Computed values

Crystal & Symmetry & Functional & Remark & E − E(I4̄3m) [meV per atom] \\
\hline
In & P6₃/mmc, No. 194 & GGA-PBE & doubtful & -5.40 \\
open-framework Si (Si24) & - & optB86b-vdW & - & -3.53 \\